crystal & space group & case & method & surface energy [J/m2] \\
\hline
orthorhombic ordered Mg$_{0.5}$CdZn$_{0.5}$SO & Amm2 & (1 1 0) surface, 8.7 Å thick & SevenNet-l3i5 (machine-learned potential) & 0.63 \\